calcium zirconium iron silicide (CaZrFe₄Si₄) (space group P4/mmm) was studied in DFT (r2SCAN), where its enthalpy of formation equals -0.4 eV per atom.
Within r2SCAN+rVV10, praseodymium erbium indium telluride (Pr₂ErIn₃Te₆) (space group C2/m) is found to have an enthalpy of formation of -1.1 eV per atom.
Y₃MgIr₂PtZn₂ (space group Amm2) was studied in DFT (r2SCAN), where its enthalpy of formation equals -0.8 eV per atom.
Within DFT (r2SCAN), Zr4NiBi2 (space group I4/mcm) is found to have an enthalpy of formation of -0.4 eV per atom.
intermetallic Sr₂ZnGa₃ (space group Fmmm) was studied in DFT (r2SCAN), where its enthalpy of formation equals -0.5 eV per atom.
Na₂SnS₃·7H₂O (space group P1̄) was studied in r2SCAN+rVV10, where its enthalpy of formation equals -1.1 eV per atom.
C₁₀H₁₈N₄O₄S₃ (space group P1̄) was studied in r2SCAN+rVV10, where its enthalpy of formation equals -0.2 eV per atom.
magnesium tin fluoride (MgSnF₄) (space group C2/c) was studied in DFT (r2SCAN), where its enthalpy of formation equals -3.0 eV per atom.
Within DFT (r2SCAN), yttrium iron carbide (Y₂Fe₂C₃) (space group C2/m) is found to have an enthalpy of formation of -0.2 eV per atom.
Within DFT (r2SCAN), intermetallic Sr₄CaMg₂ (space group R3̄m) is found to have an enthalpy of formation of 0.0 eV per atom.
Within DFT (r2SCAN), intermetallic LaTiPd₆ (space group P4/mmm) is found to have an enthalpy of formation of -0.7 eV per atom.
Within r2SCAN+rVV10, BaP₂S₆ (space group C2/c) is found to have an enthalpy of formation of -0.8 eV per atom.
Within DFT (r2SCAN), intermetallic Hf₂VFe₃ (space group R3̄m) is found to have an enthalpy of formation of -0.2 eV per atom.
intermetallic Ca₈PdGa₂ (space group C2/m) was studied in DFT (r2SCAN), where its enthalpy of formation equals -0.3 eV per atom.
Within DFT (r2SCAN), intermetallic EuCuIn₄ (space group Cmcm) is found to have an enthalpy of formation of -0.4 eV per atom.
Ni3ZnSi2 (space group P6/mmm) was studied in DFT (r2SCAN), where its enthalpy of formation equals -0.4 eV per atom.
Within DFT (r2SCAN), intermetallic Ta₄W₃Cr (space group P4/mmm) is found to have an enthalpy of formation of 0.0 eV per atom.
Within DFT (r2SCAN), intermetallic VCrGa (space group P3m1) is found to have an enthalpy of formation of -0.1 eV per atom.
intermetallic La₂PdGa₂ (space group C2/m) was studied in DFT (r2SCAN), where its enthalpy of formation equals -0.8 eV per atom.
Within DFT (r2SCAN), intermetallic Sc₃Ag₂Al (space group P4/mmm) is found to have an enthalpy of formation of -0.3 eV per atom.
Within r2SCAN+U, manganese hafnium tungsten oxide (Mn₂HfWO₈) (space group Cmmm) is found to have an enthalpy of formation of -2.5 eV per atom.
RbPaOBr4 (space group C2/m) was studied in r2SCAN+rVV10, where its enthalpy of formation equals -2.2 eV per atom.
Within DFT (r2SCAN), intermetallic HoGa (space group Cmcm) is found to have an enthalpy of formation of -0.8 eV per atom.
sodium silver mercury chloride (NaAgHg₂Cl₆) (space group C2/c) was studied in r2SCAN+rVV10, where its enthalpy of formation equals -1.0 eV per atom.
Within DFT (r2SCAN), RaTeO₃ (space group P2₁/m) is found to have an enthalpy of formation of -2.0 eV per atom.
Sr3MgAu3 (space group C2/m) was studied in DFT (r2SCAN), where its enthalpy of formation equals -0.7 eV per atom.
Within r2SCAN+U+rVV10, rubidium potassium copper chloride (RbKCuCl₄) (space group P2₁/m) is found to have an enthalpy of formation of -1.6 eV per atom.
Y2Co3Ni (space group R-3m) was studied in DFT (r2SCAN), where its enthalpy of formation equals -0.2 eV per atom.
potassium mercury rhodium fluoride (KHgRhF₆) (space group Imma) was studied in DFT (r2SCAN), where its enthalpy of formation equals -2.0 eV per atom.
Within DFT (r2SCAN), NaLi3Np2S6 (space group C2/m) is found to have an enthalpy of formation of -1.7 eV per atom.
intermetallic La₂YAl₂ (space group P4/mbm) was studied in DFT (r2SCAN), where its enthalpy of formation equals -0.3 eV per atom.
Within DFT (r2SCAN), cerium magnesium palladium phosphide (CeMgPd₅P₂) (space group P4/mmm) is found to have an enthalpy of formation of -0.9 eV per atom.